Calculated properties

crystal & symmetry & case & functional & remark & defect formation energy [eV] \\
\hline
HfSn2SiO8 & I-4m2 & neutral Sn vacancy (8-fold site), 48-atom cell, from the pure elements & HSE06 hybrid DFT & doubtful: it includes the strain energy of another functional's geometry & 12.01 \\
HfPtAl & P31m & neutral Pt-on-Al antisite, 27-atom cell, from the pure elements & PET-OMAD-S (machine-learned potential) & - & -0.30 \\
VMo2TaS8 & P3m1 & neutral Ta-on-Mo antisite (site 2 of 2), 36-atom cell, from the pure elements & HSE06+D3(BJ) & doubtful: it includes the strain energy of another functional's geometry & -0.71 \\
BiAuSr$_2$ & P4/mmm, #123 & Au$_{\mathrm{i}}^{0}$, 32-atom cell, chemical potentials of the pure elements & HSE06 hybrid DFT & doubtful: it includes the strain energy of another functional's geometry & -0.07 \\
IrCaNaH$_6$ & F$\bar{4}$3m, #216 & Ir$_{\mathrm{Na}}^{0}$, 72-atom cell, chemical potentials of the pure elements & SevenNet-l3i5+D3(BJ) (machine-learned potential) & - & 3.74 \\
Ni$_2$Ti$_3$Si$_3$ & Cmcm, #63 & V$_{\mathrm{Ni}}^{0}$, 48-atom cell, chemical potentials of the pure elements & r2SCAN meta-GGA & - & 1.86 \\
ordered InP$_{0.75}$As$_{0.125}$Sb$_{0.125}$ & Amm2, #38 & V$_{\mathrm{In}}^{0}$ (next to 4 P), 32-atom cell, chemical potentials of the pure elements & r2SCAN meta-GGA & - & 4.66 \\
CdFr$_2$Se$_2$ & Ibam, #72 & H$_{\mathrm{i}}^{0}$, 30-atom cell, chemical potentials of the pure elements & r2SCAN meta-GGA & - & 2.06 \\
ordered Zr$_{0.25}$Ti$_{0.75}$Fe & P4/mmm, #123 & Fe$_{\mathrm{Ti}}^{0}$ (site 3 of 3), 32-atom cell, chemical potentials of the pure elements & optPBE-vdW & doubtful: it includes the strain energy of another functional's geometry & 1.35 \\
Co$_3$Ta$_4$ & P6/mmm, #191 & B$_{\mathrm{i}}^{0}$, 28-atom cell, Co-rich growth conditions & r2SCAN meta-GGA & - & 0.28 \\
In3GaAs4 & Pmm2 & neutral Ga interstitial, 32-atom cell, from the pure elements & r²SCAN+D3(BJ)-ATM & - & 2.67 \\
ScAgGa & P31m & neutral Ga vacancy, 27-atom cell, from the pure elements & DFT (PBEsol) & - & 2.24 \\
ordered SrNi$_2$Ge$_{0.5}$Si$_{0.5}$ & P$\bar{3}$m1, #164 & V$_{\mathrm{Ni}}^{0}$ (next to 3 Ge and 3 Ni), 32-atom cell, chemical potentials of the pure elements & DFT (PBEsol) & - & 0.59 \\
In$_5$NAs$_4$ & I$\bar{4}$, #82 & H$_{\mathrm{i}}^{0}$, 30-atom cell, chemical potentials of the pure elements & r2SCAN meta-GGA & - & 0.71 \\
ordered Ga$_{0.25}$Al$_{0.75}$P$_{0.5}$As$_{0.5}$ & Amm2, #38 & V$_{\mathrm{Al}}^{0}$ (site 2 of 2), 32-atom cell, chemical potentials of the pure elements & DFT (PBEsol) & - & 4.34 \\
Ba2Mg3AlGe4 & P-4m2 & neutral Ba vacancy, 30-atom cell, from the pure elements & r2SCAN meta-GGA & - & 2.83 \\